Computed values

formula & system & method & remark & mean length of the stretching bonds [Å] \\
\hline
low-cristobalite SiO2(101) (single-silanol coverage: 4.9 nm⁻²) & band of the O-H stretch of OH bonded to Si (one mode per cell) at the reacting site after the step O-SiMe3* + SiCl4 → O-SiCl3* + SiMe3Cl (earlier: SiMe3(NMe2) binds at O-H and loses NMe2 as HNMe2), lateral cell size 1.6 nm² & rev-vdW-DF2 & the product may have lower forms & 0.971 \\